Computed values

| Formula | Case | Functional | E_vac − E_VBM [eV] | experiment |
|---|---|---|---|---|
| B3 MgO(110) surface | 9.8 Å thick film | DFT (PBEsol) | 5.59 | MgO (Fm-3m): ionisation energy = 9.1 eV (UPS) |